Simulation summary

With PBEsol, we obtain for a Zn-on-Pd substitution (site 2 of 3) in Pd5Ir [P-6m2] (site fraction 1/45) a substitution energy of -1.49 eV. With r2SCAN+D3(BJ), we obtain for an Al-on-Nb substitution in NbZr3Te8 [R-3m] (site fraction 1/4) a substitution energy of 0.70 eV. With r2SCAN, we obtain for Cd substituting for Mo in Mo3Al2C [P4132] (1 in 12) a substitution energy of 2.11 eV. Calculations on a Ge-on-Si substitution in Fe2CaSi2 [I4/mmm] (site fraction 1/10) with r2SCAN+rVV10 yield a substitution energy of 0.15 eV. Calculations on Ga substituting for Al (site 1 of 2) in InAl3P4 [P-4m2] (1 in 12) with LDA (remark: doubtful: it includes the strain energy of another functional's geometry) yield a substitution energy of 0.46 eV. Calculations on an As-on-Se substitution (site 1 of 2) in ordered MoS1.5Se0.5 [R3m] (site fraction 1/6) with SevenNet-l3i5 (machine-learned potential) (remark: doubtful: it includes the strain energy of another functional's geometry) yield a substitution energy of 0.90 eV. Calculations on a Ta-on-Hf substitution (next to 3 N) in Zr3Hf3CN3 [Cm] (site fraction 1/9) with HSE06 yield a substitution energy of 0.53 eV. Calculations on a Cu-on-Pt substitution in Pt2VTa5 [P-4m2] (site fraction 1/8) with PET-OMat-S (machine-learned potential) yield a substitution energy of 2.22 eV. With LDA, we obtain for a Cu-on-Ag substitution in V3Ag2S6Te [P-62m] (site fraction 1/6) (remark: doubtful: it includes the strain energy of another functional's geometry) a substitution energy of 0.45 eV. Calculations on an Ag-on-Sc substitution in Sc4C3 [I-43d] (site fraction 1/16) with r2SCAN yield a substitution energy of 4.23 eV. With PBEsol, we obtain for a Nb-on-vanadium substitution in Mo7V [R-3m] (site fraction 1/4) a substitution energy of 0.10 eV. With SG4, we obtain for Cd substituting for Ga in TaPt9Ga2 [P4/mmm] (1 in 8) (remark: doubtful: it includes the strain energy of another functional's geometry) a substitution energy of 1.00 eV. Calculations on a Zn-on-Ga substitution (site 1 of 3) in Al5Ga3N7As [Cm] (site fraction 1/6) with r2SCAN yield a substitution energy of -0.03 eV. With PET-MAD-S 1.6 (machine-learned potential), we obtain for Ru substituting for Cd in stannite Cu2CdGeSe4 [I-42m] (1 in 4) a substitution energy of 2.53 eV. Calculations on a Sn-on-As substitution in Ni2LaBaAs2 [P-3m1] (site fraction 1/8) with PBEsol yield a substitution energy of 1.56 eV. Calculations on a Te-on-As substitution (site 5 of 7) in Ga6InAs7 [Cm] (site fraction 1/21) with SevenNet-l3i5 (machine-learned potential) yield a substitution energy of 0.14 eV. Calculations on Se substituting for Te in stannite Cu2HgSiTe4 [I-42m] (1 in 16) with SevenNet-l3i5 (machine-learned potential) yield a substitution energy of -0.22 eV. With r2SCAN, we obtain for Ga substituting for Si in Cu2ZnSiS2Se2 [Fmm2] (1 in 4) a substitution energy of -0.23 eV. Calculations on a Mo-on-Zr substitution in AgPdZr [P4/nmm] (site fraction 1/8) with HSE06 (remark: doubtful: it includes the strain energy of another functional's geometry) yield a substitution energy of 1.24 eV. With PBEsol, we obtain for an Au-on-Rh substitution in PtRh3 [Pm-3m] (site fraction 1/24) a substitution energy of 0.61 eV. With MACE-MPA-0 (machine-learned potential), we obtain for a Zn-on-As substitution in Cu3AsS4 [P-43m] (site fraction 1/8) a substitution energy of -1.16 eV. With r2SCAN, we obtain for a Cd-on-Al substitution in Al2FeB2 [P4/mbm] (site fraction 1/16) (remark: doubtful: it includes the strain energy of another functional's geometry) a substitution energy of 3.23 eV. Calculations on Hf substituting for W in wolframite-type MgWO4 [P2/c] (1 in 8) with PBEsol (remark: doubtful: two programs disagree under PBEsol) yield a substitution energy of 1.73 eV. With SevenNet-0 (machine-learned potential), we obtain for an As-on-Te substitution (next to 3 Cu and 1 Ga) in GaCuTe2 [P3m1] (site fraction 1/18) a substitution energy of 0.58 eV. Calculations on a Mg-on-Au substitution in AuYCaSeTe2 [Cmcm] (site fraction 1/6) with PBEsol yield a substitution energy of -0.75 eV. Calculations on an As-on-Se substitution (6-fold site) in Cu4BaSe3 [Cmcm] (site fraction 1/12) with HSE06 (remark: doubtful: it includes the strain energy of another functional's geometry) yield a substitution energy of 1.14 eV. Calculations on a Ti-on-Co substitution in Co3Si [P6_3/mmc] (site fraction 1/18) with PET-OMat-S (machine-learned potential) yield a substitution energy of -0.93 eV. With LDA, we obtain for a Se-on-Te substitution (site 2 of 2) in Y6As2PTe3 [P-1] (site fraction 1/9) (remark: doubtful: it includes the strain energy of another functional's geometry) a substitution energy of -0.74 eV. Calculations on Mn substituting for Cu in CuCdAlTe3 [Cm] (1 in 6) with HSE06 (remark: doubtful: it includes the strain energy of another functional's geometry) yield a substitution energy of 0.56 eV. Calculations on a Sn-on-Mg substitution (12-fold site) in Al2Mg6Ba [P4/mmm] (site fraction 1/48) with LDA (remark: doubtful: it includes the strain energy of another functional's geometry) yield a substitution energy of -0.71 eV. With PBEsol, we obtain for a Sb-on-Ge substitution in Sr4GeTeI2 [P2/m] (site fraction 1/4) a substitution energy of -1.17 eV. With SevenNet-0 (machine-learned potential), we obtain for a Zn-on-Cu substitution in AlCuRh2 [Fm-3m] (site fraction 1/8) a substitution energy of -0.92 eV.